According to r²SCAN+rVV10, a freestanding HfO2 membrane with (100) faces and 8 cation layers, derived from the tetragonal P42/nmc polymorph (top and bottom surfaces each with 2 H2O added per 37 Å², Miller indices of the 3.6 × 3.6 × 5.2 Å cell) (remark: not checked against measurements) has an E − E_ref (ref.: bulk monoclinic P21/c with isolated H2O at 0 K) of 208.1 meV per cation and an energy of the parent bulk crystal relative to the bulk monoclinic (P21/c) phase of 127.8 meV per cation.
According to HSE06 on r²SCAN+rVV10 geometries, a free-standing (010) slab of monoclinic (P21/c) Hf0.5Zr0.5O2 with 6 cation layers (cations ordered in alternating Hf and Zr planes, 3 H2O per surface, in-plane cell area 27 Å²) (remark: not checked against measurements) has an E − E_ref (ref.: bulk monoclinic P21/c with isolated H2O at 0 K) of -111.0 meV per cation.
At the LDA on r²SCAN+rVV10 geometries level, a slab model of the orthorhombic Pca21 ZrO2 (110) surface (free-standing, 8 cation layers) (bulk P along [001], H2O surface density of 4 per 37 Å² on each of the two faces) (remark: not checked against measurements) shows an E − E_ref (ref.: bulk monoclinic P21/c with isolated H2O at 0 K) of -292.3 meV per cation and an energy of the parent bulk crystal relative to the bulk monoclinic (P21/c) phase of 40.1 meV per cation.